DFT results

Formula & System & Functional & Remark & Result \\
\hline
Ru(0001), with a full layer of H in fcc hollows & (dimethylamino)trimethylsilane adsorbed, 1.01 nm² cell & transition-state theory on r²SCAN+rVV10 & not checked against measurements; another reaction may be faster & Arrhenius activation energy of molecular desorption (250 °C) 0.61 eV; log10 of the prefactor of molecular desorption in s⁻¹ (250 °C) 16.9; log10 of the rate constant of molecular desorption in s⁻¹ (150 °C) 9.6; log10 of the rate constant of molecular desorption in s⁻¹ (250 °C) 11.0; log10 of the rate constant of molecular desorption in s⁻¹ (350 °C) 11.9; log10 of the rate constant of molecular desorption in s⁻¹ (450 °C) 12.6 \\
amorphous Si3N4 with 4.3 NH2 and 4.3 NH per nm² & GeH4 adsorbed, 1.16 nm² cell & transition-state theory on r²SCAN+rVV10 & not checked against measurements; one patch of a glass that a learned potential made; the slab has a lower form & Arrhenius activation energy of molecular desorption (250 °C) 0.22 eV; log10 of the prefactor of molecular desorption in s⁻¹ (250 °C) 14.6; log10 of the rate constant of molecular desorption in s⁻¹ (150 °C) 11.9; log10 of the rate constant of molecular desorption in s⁻¹ (250 °C) 12.4; log10 of the rate constant of molecular desorption in s⁻¹ (350 °C) 12.7; log10 of the rate constant of molecular desorption in s⁻¹ (450 °C) 12.9 \\
amorphous SiO$_{2}$ with 4.1 OH/nm² & (cyclopentadienyl)tris(dimethylamido)hafnium adsorbed on a full inhibitor layer of acetic acid (bound by AcOH + OH* → C2H3O2* + H2O; 3.4 per nm²), 1.45 nm² of surface per supercell & transition-state theory on HSE06-D3(BJ)//r²SCAN+rVV10 & not checked against measurements; one patch of a glass that a learned potential made; the slab has a lower form; with estimated vibrations & Arrhenius activation energy of molecular desorption (250 °C) 0.71 eV; log10 of the rate constant of molecular desorption in s⁻¹ (150 °C) 10.7; log10 of the rate constant of molecular desorption in s⁻¹ (250 °C) 12.3 \\
amorphous Al$_{2}$O$_{3}$ with 7.2 OH/nm² & MoCl5 adsorbed on a full inhibitor layer of pyrrole (bound by pyrrole + OH* → C4H4N* + H2O; 2.7 per nm²), less one molecule per cell,, 1.11 nm² of surface per supercell & transition-state theory on HSE06-D3(BJ)//r²SCAN+rVV10 & not checked against measurements; its electronic state is in doubt; one patch of a glass that a learned potential made; the slab has a lower form; with estimated vibrations & Arrhenius activation energy of molecular desorption (400 °C) 1.79 eV; log10 of the rate constant of molecular desorption in s⁻¹ (250 °C) 0.4; log10 of the rate constant of molecular desorption in s⁻¹ (400 °C) 4.3; log10 of the rate constant of molecular desorption in s⁻¹ (550 °C) 6.7 \\
bare W(110) surface & tricarbonyl(trimethylenemethane)ruthenium adsorbed on a full inhibitor layer of trimethoxy(propyl)silane (bound by Si(nPr)(OMe)3 → SiC5H13O2* + CH2O* + ½ H2; 2.0 per nm²), 1.48 nm² of surface per supercell & transition-state theory on optB88-vdW//r²SCAN+rVV10 & not checked against measurements; with estimated vibrations & Arrhenius activation energy of molecular desorption (250 °C) 0.74 eV; log10 of the rate constant of molecular desorption in s⁻¹ (150 °C) 8.8; log10 of the rate constant of molecular desorption in s⁻¹ (250 °C) 10.5; log10 of the rate constant of molecular desorption in s⁻¹ (350 °C) 11.6 \\